When NiMnSe₄ (P2/m) is calculated with r2SCAN+rVV10, the zz component of the Ni electric-field-gradient tensor in its principal axis system is 0.44 ×10²¹ V/m², the EFG asymmetry parameter η at the Ni site is 0.53, the unsigned quadrupole coupling constant (QCC) of Ni is 1.73 MHz, the max. NQR freq. (Ni) is 0.905 MHz, the zz component of the Mn electric-field-gradient tensor in its principal axis system is -1.20 ×10²¹ V/m² and the EFG asymmetry parameter η at the Mn site is 0.75.